First-principles data

PBEsol predicts that Li2ZnGeS4 (Aem2, no. 39) has an energy relative to the ordered I-4 structure of 9.362 meV/atom.
r2SCAN predicts that K2Au4AsP (P1, no. 1) (remark: doubtful: it includes the strain energy of another functional's geometry) has an energy relative to the ordered I-4 structure of 1.369 meV/atom.
r2SCAN predicts that CuHg2GaSe4 (Ama2, no. 40) has an energy relative to the ordered I-4 structure of 10.38 meV/atom.
TM gives BeCu2GeS4 (Ama2, no. 40) (remark: doubtful: it includes the strain energy of another functional's geometry) an energy relative to the ordered I-4 structure of 34.39 meV/atom.
PBEsol+D3(BJ) predicts that LiCuAlGaSe4 (Aem2, no. 39) (remark: doubtful: it includes the strain energy of another functional's geometry) has an energy relative to the ordered I-4 structure of -0.491 meV/atom.
vdW-DF-cx gives Ag2CuInS4 (Ama2) (remark: doubtful: it includes the strain energy of another functional's geometry) an energy relative to the ordered I-4 structure of 9.992 meV/atom.
PET-OMat-S (machine-learned potential) gives Ag2ZnAlTe4 (Fmm2) an energy relative to the ordered I-4 structure of -7.238 meV/atom.
HSE06 gives Ag2InAsS4 (Aem2, no. 39) (remark: doubtful: it includes the strain energy of another functional's geometry) an energy relative to the ordered I-4 structure of -55.69 meV/atom.
PBE0-1/3 predicts that CdHgZn2S4 (Ama2) (remark: doubtful: it includes the strain energy of another functional's geometry) has an energy relative to the ordered I-4 structure of 13.03 meV/atom.
HSE06 gives Hg2MgZnSe4 (Fmm2, no. 42) an energy relative to the ordered I-4 structure of 2.782 meV/atom.
PBEsol predicts that ScAg2GaS4 (C2, no. 5) (C2 ordering) has an energy relative to the ordered I-4 structure of 1.748 meV/atom.
HSE06 predicts that ZnGa2Po4 (Aem2) (remark: doubtful: it includes the strain energy of another functional's geometry) has an energy relative to the ordered I-4 structure of 7.380 meV/atom.
r2SCAN predicts that MgAg2SnTe4 (Aem2, no. 39) has an energy relative to the ordered I-4 structure of 6.020 meV/atom.
r²SCAN-L predicts that BiGa2AlN4 (Ama2, no. 40) (remark: doubtful: it includes the strain energy of another functional's geometry) has an energy relative to the ordered I-4 structure of 2.601 meV/atom.
WC predicts that MgZnSn2As4 (Aem2) (remark: doubtful: it includes the strain energy of another functional's geometry) has an energy relative to the ordered I-4 structure of 21.82 meV/atom.
HSE06 gives AuAlSnSe4 (P1, no. 1) (remark: doubtful: it includes the strain energy of another functional's geometry) an energy relative to the ordered I-4 structure of 59.94 meV/atom.
AM05 predicts that LiAgIn2Se4 (Aem2) (remark: doubtful: it includes the strain energy of another functional's geometry) has an energy relative to the ordered I-4 structure of 36.32 meV/atom.
TM predicts that Ag2MnGaSe4 (Aem2, no. 39) (remark: doubtful: it includes the strain energy of another functional's geometry) has an energy relative to the ordered I-4 structure of 17.56 meV/atom.
HSE06 predicts that Zn4SeSTe2 (Fmm2, no. 42) has an energy relative to the ordered I-4 structure of 16.10 meV/atom.
PBEsol gives AgBiSiSe4 (P1, no. 1) an energy relative to the ordered I-4 structure of -3.395 meV/atom.
r2SCAN gives CsRb2ReO4 (P-42c, no. 112) an energy relative to the ordered I-4 structure of 3.716 meV/atom.
TM gives MgBeSnPbAs4 (P1) (remark: doubtful: it includes the strain energy of another functional's geometry) an energy relative to the ordered I-4 structure of -7.024 meV/atom.
HSE06 predicts that CdSnZn2Te4 (Fmm2, no. 42) (remark: doubtful: it includes the strain energy of another functional's geometry) has an energy relative to the ordered I-4 structure of 14.39 meV/atom.
HSE06 gives CuAgGa2Se4 (Aem2) (remark: doubtful: it includes the strain energy of another functional's geometry) an energy relative to the ordered I-4 structure of 43.96 meV/atom.
rSCAN predicts that InGa2AlSb4 (Aem2, no. 39) (remark: doubtful: it includes the strain energy of another functional's geometry) has an energy relative to the ordered I-4 structure of 2.039 meV/atom.
r2SCAN predicts that BeHgGe2P4 (Fmm2, no. 42) has an energy relative to the ordered I-4 structure of 8.903 meV/atom.
N12 predicts that AgCuHgGeTe4 (P1) (remark: doubtful: it includes the strain energy of another functional's geometry) has an energy relative to the ordered I-4 structure of 30.18 meV/atom.
CAM-B3LYP gives Li2TlGaSe4 (Aem2, no. 39) (remark: doubtful: it includes the strain energy of another functional's geometry) an energy relative to the ordered I-4 structure of 35.82 meV/atom.
PBEsol gives Hg2GeSiAs4 (Aem2, no. 39) an energy relative to the ordered I-4 structure of 38.49 meV/atom.
r2SCAN predicts that Cd2SnGeP4 (P1, no. 1) (remark: doubtful: it includes the strain energy of another functional's geometry) has an energy relative to the ordered I-4 structure of 53.84 meV/atom.
r²SCAN+rVV10 gives MgAg2GeSe4 (Fmm2, no. 42) (remark: doubtful: it includes the strain energy of another functional's geometry) an energy relative to the ordered I-4 structure of 19.80 meV/atom.
optPBE-vdW gives AgAuGa2Se4 (Ama2, no. 40) (remark: doubtful: it includes the strain energy of another functional's geometry) an energy relative to the ordered I-4 structure of 53.22 meV/atom.